Calculated properties

[LDA] Ga₃AlAs₄ in P3m1: average volume per atom = 22.3 A^3/atom